Q: What does PBE0-D3(BJ) give for gaseous NiF2?
A: The Ni-L bond length (L = F donor atom, central Ni) is 1.699 angstrom, the IAO atomic charge at the Ni center is 1.33 e and the Bader charge on the central Ni is 1.31 e.